- MgTiCl6 in No. 148: HISS theoretical VBM–CBM gap 3.78 eV
- MgHgBeS3 in No. 156: DFT (LDA) mean atomic volume 20.0 Å3/atom
- AuAgPd2In2 in No. 156, (0001) plane strained biaxially by +3%: TM DOS near EF (about ±0.2 eV) 0.379 states/eV per atom
- Hf3Ta4N7 in No. 12: HISS DOS near EF (about ±0.4 eV) 0.153 states/eV per atom